Relaxed structures from a DFT study of the reaction Ga(CH3)3(g) → Ga(CH3)2* + CH3* (dissociative adsorption; Ga(CH3)2 goes to the Sb atom and CH3 to the Ga atom) at two bonded surface atoms (bare Ga and bare Sb) on clean GaAs(110)

They can include metastable forms and reference structures, such as a clean host or a free molecule. Learned potentials proposed many of the starting structures, and made any amorphous part.

A slab (As29Ga30H12Sb), relaxed in r2SCAN+rVV10 with the first 24 atoms held:
72
Lattice="11.9806 0 0 0 11.2954 0 0 0 27.5" pbc="T T F"
H 0 0.529 6.033
H 3.994 0.529 6.033
H 7.987 0.529 6.033
H 1.997 3.73 6
H 5.99 3.73 6
H 9.984 3.73 6
H 0 6.176 6.033
H 3.994 6.176 6.033
H 7.987 6.176 6.033
H 1.997 9.378 6
H 5.99 9.378 6
H 9.984 9.378 6
As 0 1.412 7.282
As 3.994 1.412 7.282
As 7.987 1.412 7.282
Ga 1.997 2.824 7.282
Ga 5.99 2.824 7.282
Ga 9.984 2.824 7.282
As 0 7.06 7.282
As 3.994 7.06 7.282
As 7.987 7.06 7.282
Ga 1.997 8.472 7.282
Ga 5.99 8.472 7.282
Ga 9.984 8.472 7.282
Ga -0.001 5.571 9.24
Ga 3.993 5.572 9.244
Ga 7.987 5.572 9.24
Ga 0 11.22 9.24
Ga 3.994 11.223 9.249
Ga 7.986 11.223 9.242
As 1.997 4.158 9.294
As 5.989 4.159 9.294
As 9.984 4.161 9.291
As 1.997 9.808 9.292
As 5.99 9.809 9.292
As 9.983 9.811 9.289
As 3.995 1.313 11.285
As 7.989 1.315 11.268
As 11.977 1.316 11.264
Ga 1.996 2.733 11.263
Ga 5.992 2.734 11.263
Ga 9.984 2.74 11.258
As 3.992 6.959 11.273
As 7.988 6.966 11.26
As 11.976 6.966 11.26
Ga 1.994 8.384 11.258
Ga 5.99 8.381 11.256
Ga 9.982 8.388 11.255
As 9.984 4.181 13.247
As 1.988 4.174 13.253
As 5.998 4.177 13.251
Ga -0.001 5.604 13.325
Ga 3.992 5.589 13.343
Ga 7.989 5.601 13.325
As 1.991 9.815 13.252
As 5.997 9.814 13.25
As 9.985 9.818 13.251
Ga -0.001 11.245 13.331
Ga 3.996 11.224 13.347
Ga 7.992 11.242 13.333
Ga 9.982 2.345 14.801
Ga 1.991 7.987 14.823
Ga 5.987 7.984 14.818
Ga 9.982 7.991 14.823
Ga 1.911 2.394 14.871
Ga 6.062 2.393 14.866
As 11.939 1.147 15.491
As 8.022 1.154 15.487
As 3.991 6.802 15.496
As 7.987 6.797 15.484
As 11.976 6.797 15.489
Sb 3.989 1.11 15.747

A slab (As29C3Ga31H21Sb), relaxed in r2SCAN+rVV10 with the first 24 atoms held:
85
Lattice="11.9806 0 0 0 11.2954 0 0 0 27.5" pbc="T T F"
H 0 0.529 6.033
H 3.994 0.529 6.033
H 7.987 0.529 6.033
H 1.997 3.73 6
H 5.99 3.73 6
H 9.984 3.73 6
H 0 6.176 6.033
H 3.994 6.176 6.033
H 7.987 6.176 6.033
H 1.997 9.378 6
H 5.99 9.378 6
H 9.984 9.378 6
As 0 1.412 7.282
As 3.994 1.412 7.282
As 7.987 1.412 7.282
Ga 1.997 2.824 7.282
Ga 5.99 2.824 7.282
Ga 9.984 2.824 7.282
As 0 7.06 7.282
As 3.994 7.06 7.282
As 7.987 7.06 7.282
Ga 1.997 8.472 7.282
Ga 5.99 8.472 7.282
Ga 9.984 8.472 7.282
Ga 0 5.574 9.243
Ga 3.993 5.574 9.244
Ga 7.988 5.574 9.243
Ga 0.003 11.218 9.24
Ga 3.994 11.222 9.248
Ga 7.984 11.219 9.24
As 1.997 4.159 9.292
As 5.99 4.16 9.292
As 9.984 4.16 9.29
As 1.999 9.807 9.294
As 5.988 9.807 9.293
As 9.984 9.815 9.288
As 3.994 1.314 11.285
As 7.99 1.309 11.268
As 11.977 1.309 11.268
Ga 1.99 2.729 11.256
Ga 5.998 2.729 11.256
Ga 9.984 2.736 11.255
As 3.993 6.958 11.271
As 7.994 6.976 11.259
As 11.974 6.976 11.259
Ga 1.998 8.383 11.261
Ga 5.989 8.382 11.259
Ga 9.984 8.401 11.259
As 1.978 4.199 13.221
As 6.009 4.199 13.222
As 9.984 4.186 13.235
Ga 3.993 5.6 13.346
Ga 7.999 5.625 13.328
Ga 11.968 5.624 13.327
As 1.992 9.792 13.262
As 5.997 9.79 13.258
As 9.984 9.817 13.27
Ga 0.008 11.233 13.333
Ga 3.995 11.199 13.325
Ga 7.979 11.233 13.333
Ga 9.984 2.357 14.789
Ga 9.985 7.985 14.846
Ga 1.838 2.46 14.857
Ga 6.148 2.459 14.857
Ga 1.995 8.023 14.935
Ga 5.995 8.027 14.94
As 8.036 1.153 15.498
As 11.931 1.153 15.499
As 3.995 6.766 15.481
As 7.999 6.784 15.5
As 11.971 6.783 15.499
Sb 3.993 1.267 15.646
H 2.216 9.803 16.214
H 5.692 9.77 16.172
C 2.329 9.662 17.301
C 5.653 9.662 17.269
H 2.446 8.604 17.549
H 5.563 8.613 17.561
H 6.587 10.07 17.657
H 1.413 10.037 17.757
Ga 3.995 10.649 17.806
C 4.015 0.52 19.384
H 3.127 1.153 19.421
H 4.899 1.158 19.398
H 4.029 11.202 20.29

A slab (As29C3Ga31H21Sb), relaxed in r2SCAN+rVV10 with the first 24 atoms held:
85
Lattice="11.9806 0 0 0 11.2954 0 0 0 27.5" pbc="T T F"
H 0 0.529 6.033
H 3.994 0.529 6.033
H 7.987 0.529 6.033
H 1.997 3.73 6
H 5.99 3.73 6
H 9.984 3.73 6
H 0 6.176 6.033
H 3.994 6.176 6.033
H 7.987 6.176 6.033
H 1.997 9.378 6
H 5.99 9.378 6
H 9.984 9.378 6
As 0 1.412 7.282
As 3.994 1.412 7.282
As 7.987 1.412 7.282
Ga 1.997 2.824 7.282
Ga 5.99 2.824 7.282
Ga 9.984 2.824 7.282
As 0 7.06 7.282
As 3.994 7.06 7.282
As 7.987 7.06 7.282
Ga 1.997 8.472 7.282
Ga 5.99 8.472 7.282
Ga 9.984 8.472 7.282
Ga 0 5.569 9.239
Ga 3.993 5.573 9.245
Ga 7.987 5.569 9.239
Ga 0.001 11.223 9.244
Ga 3.994 11.224 9.247
Ga 7.986 11.223 9.244
As 1.998 4.158 9.295
As 5.989 4.159 9.295
As 9.984 4.161 9.288
As 1.997 9.809 9.291
As 5.989 9.809 9.291
As 9.984 9.812 9.29
Ga 1.99 8.374 11.249
Ga 5.997 8.373 11.248
As 3.994 1.322 11.276
As 7.99 1.323 11.268
As 11.978 1.323 11.267
Ga 1.994 2.742 11.271
Ga 5.994 2.742 11.27
Ga 9.984 2.747 11.26
As 3.993 6.957 11.275
As 7.993 6.958 11.261
As 11.974 6.959 11.261
Ga 9.983 8.388 11.254
As 1.977 9.816 13.23
As 6.013 9.812 13.23
As 9.985 9.825 13.245
As 1.99 4.175 13.264
As 5.995 4.175 13.262
As 9.983 4.181 13.255
Ga 0.001 5.603 13.334
Ga 7.986 5.602 13.334
Ga 3.997 11.186 13.292
Ga 7.996 11.254 13.334
Ga 11.973 11.256 13.333
Ga 3.993 5.595 13.354
Ga 9.98 2.35 14.816
Ga 1.987 8.005 14.814
Ga 6.001 8.001 14.815
Ga 9.986 7.999 14.815
Ga 1.914 2.406 14.906
Ga 6.064 2.407 14.906
As 8.023 1.146 15.497
As 11.937 1.145 15.497
As 3.993 6.842 15.491
As 7.993 6.809 15.491
As 11.979 6.81 15.491
Sb 3.989 1.044 15.685
H 2.358 4.385 16.519
H 5.725 4.456 16.485
C 2.336 3.96 17.529
C 5.763 4.033 17.495
H 1.521 3.236 17.617
H 6.622 3.363 17.587
Ga 4.073 3.179 18.062
H 5.964 4.89 18.147
H 2.083 4.801 18.183
H 5.017 1.221 19.434
H 3.245 1.209 19.498
C 4.128 1.849 19.502
H 4.161 2.366 20.466

A slab (As29C3Ga31H21Sb), relaxed in r2SCAN+rVV10 with the first 24 atoms held:
85
Lattice="11.9806 0 0 0 11.2954 0 0 0 27.5" pbc="T T F"
H 0 0.529 6.033
H 3.994 0.529 6.033
H 7.987 0.529 6.033
H 1.997 3.73 6
H 5.99 3.73 6
H 9.984 3.73 6
H 0 6.176 6.033
H 3.994 6.176 6.033
H 7.987 6.176 6.033
H 1.997 9.378 6
H 5.99 9.378 6
H 9.984 9.378 6
As 0 1.412 7.282
As 3.994 1.412 7.282
As 7.987 1.412 7.282
Ga 1.997 2.824 7.282
Ga 5.99 2.824 7.282
Ga 9.984 2.824 7.282
As 0 7.06 7.282
As 3.994 7.06 7.282
As 7.987 7.06 7.282
Ga 1.997 8.472 7.282
Ga 5.99 8.472 7.282
Ga 9.984 8.472 7.282
Ga 0 5.569 9.239
Ga 3.993 5.573 9.245
Ga 7.986 5.569 9.239
Ga 0.001 11.223 9.243
Ga 3.994 11.224 9.247
Ga 7.986 11.223 9.244
As 1.998 4.158 9.295
As 5.988 4.158 9.295
As 9.984 4.161 9.288
As 1.998 9.809 9.291
As 5.989 9.81 9.291
As 9.984 9.813 9.289
Ga 1.99 8.374 11.248
Ga 5.996 8.375 11.249
As 3.993 1.321 11.278
As 7.989 1.323 11.267
As 11.978 1.322 11.267
Ga 1.994 2.741 11.269
Ga 5.993 2.742 11.27
Ga 9.984 2.746 11.259
As 3.994 6.957 11.275
As 7.993 6.96 11.26
As 11.974 6.96 11.26
Ga 9.984 8.389 11.254
As 1.975 9.812 13.232
As 6.01 9.814 13.233
As 9.983 9.825 13.245
As 1.991 4.176 13.26
As 5.997 4.177 13.261
As 9.984 4.182 13.254
Ga 0 5.603 13.332
Ga 7.987 5.604 13.332
Ga 3.991 11.187 13.296
Ga 7.994 11.255 13.333
Ga 11.973 11.254 13.333
Ga 3.993 5.595 13.354
Ga 9.986 2.35 14.814
Ga 1.985 7.999 14.815
Ga 5.999 8 14.815
Ga 9.982 7.998 14.815
Ga 1.919 2.41 14.905
Ga 6.073 2.409 14.903
As 8.029 1.148 15.496
As 11.943 1.147 15.496
As 3.993 6.838 15.492
As 7.99 6.807 15.49
As 11.974 6.807 15.491
Sb 3.997 1.052 15.686
H 2.274 4.426 16.494
H 5.629 4.399 16.526
C 2.232 4.014 17.509
C 5.661 3.973 17.536
H 6.477 3.249 17.615
H 1.389 3.324 17.6
Ga 3.932 3.191 18.086
H 2.004 4.874 18.15
H 5.921 4.813 18.19
H 3.019 1.218 19.457
H 4.791 1.236 19.522
C 3.897 1.861 19.525
H 3.855 2.375 20.49
